Simulation summary

When stannite copper cadmium tin sulfide (I-42m) is calculated with r2SCAN meta-GGA, the mean Bader charge (Cu) is 0.54 e, the mean Bader charge (Cd) is 0.92 e, the mean Bader charge (Sn) is 1.51 e and the mean Bader charge (S) is -0.88 e. When SnZr4Te5 (C2/m) is calculated with r2SCAN+rVV10, the reflectance (450 nm) is 35 %, the reflectance (550 nm) is 40 %, the reflectance (633 nm) is 40 % and the reflectance (650 nm) is 40 %. When Mn2Tl2Br7 (P-1) is calculated with r2SCAN+U+rVV10, the sizes of spin moments (with spin-orbit coupling, Mn) is 4.41 μB. We ran r2SCAN meta-GGA on InZn3Sr3 (C2/m) and found that its electrons per atom (filled shells, Zn 3d) is 10, its band centre from the Fermi level (filled shells, Zn 3d) is -7.28 eV, its electrons per atom (filled shells, In 5s) is 1.7, its band centre from the Fermi level (filled shells, In 5s) is -5.34 eV, its electrons per atom (filled shells, In 5p) is 3.5 and its band centre from the Fermi level (filled shells, In 5p) is -1.68 eV. We ran r2SCAN meta-GGA on Sn5Ca (P6/mmm) and found that its states at the Fermi level per eV per atom of its element (Ca 3d) is 0.27, its states at the Fermi level per eV per atom of its element (Sn 5s) is 0.075 and its states at the Fermi level per eV per atom of its element (Sn 5p) is 0.37. We ran r2SCAN meta-GGA on Ir4MgSc (F-43m) (remark: metallic, and in good metals electrons carry most of the heat) and found that its bulk over shear modulus is 2.64, its longitudinal sound speed is 4.89 km/s, its transverse sound speed is 2.45 km/s, its mean sound speed is 2.75 km/s, its Debye temperature is 322 K and its minimum lattice thermal conductivity is 0.84 W/(m K). We ran r2SCAN meta-GGA on In2GaSn2 (C2/m) and found that its states at the Fermi level is 0.46 per eV per atom. When Ga2Ir2CoMn2V (P-4m2) is calculated with r2SCAN meta-GGA, the site moments (V) is -2.24 μB, the site moments (Mn) is 3.29 μB, the site moments (Co) is 1.34 μB and the site moments (Ga) is -0.04 μB.